{"compound": "gaseous GaF3(NCMe)⁺", "system": "doublet, cation of: (acetonitrile)trifluorogallium", "method": "ωB97X-D3(BJ)", "shortest center-to-ligand Ga-F distance [angstrom]": 1.705, "longest Ga–F distance from the central atom to a ligand [angstrom]": 1.847, "d(Ga–N) [angstrom]": 1.919, "min ∠F-Ga-F [°]": 65, "maximum F–Ga–F valence angle [°]": 127, "smallest F–Ga–N bond angle [°]": 108}
{"compound": "gaseous GaF3(thf)⁺", "system": "doublet, in loosely held pieces, cation of: trifluoro(tetrahydrofuran)gallium", "method": "ωB97X-D3(BJ)", "shortest Ga–F distance [angstrom]": 1.707, "d(Ga–O) [angstrom]": 3.981}